Simulation summary

## Ti2Bi3Sb in Fmm2
DFT (r2SCAN) results
elastic constant (C44): 64.4 GPa
elastic constant (C55): 29.3 GPa
elastic constant (C66): 29.0 GPa

## TaRh6Pt2 in C2/m
DFT (r2SCAN) results
elastic constant (C44): 175 GPa
elastic constant (C55): 125 GPa
elastic constant (C66): 173 GPa
elastic constant (C15): 28.1 GPa
elastic constant (C25): 6.1 GPa
elastic constant (C35): -39.5 GPa